First-principles data

AM05 run on Ge3SSeTe in P3m1, (11-20) surface plane, 7.9 Å thick film finished: ionisation energy = 4.80 eV
LDA run on TiSSe in P-3m1, ultrathin sheet, layer count 1 (remark: doubtful: the reference from which the result counts may be unsound) finished: ionisation energy = 6.36 eV